- BaAg2SnSe4 [P2/c]: r2SCAN magnetic moment 0.00 μB/atom